Calculated properties

Task: estimate the r2SCAN with HSE06 band edges result for Tl on CdTe(001) (remark: this method failed a lab check: a barrier's change between two contacts on one III–V crystal; this method failed a lab check: a barrier's change between two nitrides or other such compounds on Si or Ge).
Answer: n-type SBH 0.156 eV and p-type SBH 1.09 eV

Task: estimate the r2SCAN with HSE06 band edges result for a gold contact on silicon(110) (remark: this method failed a lab check: a barrier's change between two contacts on one III–V crystal; this method failed a lab check: a barrier's change between two nitrides or other such compounds on Si or Ge).
Answer: n-type SBH 0.722 eV and p-type SBH 0.397 eV
As measured, Au on Si has a Schottky barrier for electrons of 0.81 eV ((111) face, n-type, cleaved surface, C-V) and a Schottky barrier for holes of 0.34 eV (typical value, p-type).

Task: estimate the r2SCAN+rVV10 with HSE06 band edges result for tetragonal molybdenum dioxide (100) on top of hexagonal molybdenum disulfide (0001) (remark: this method failed a lab check: a barrier's change between two metals on one substrate).
Answer: n-type SBH 1.26 eV and p-type SBH 0.190 eV

Task: estimate the r2SCAN+rVV10 with HSE06 band edges result for hexagonal niobium disilicide (10$\bar{1}$1) on top of tetragonal InGaSb$_2$(100) [zincblende (110)] (remark: this method failed a lab check: a barrier's change between two metals on one substrate).
Answer: n-type SBH -0.108 eV and p-type SBH 0.221 eV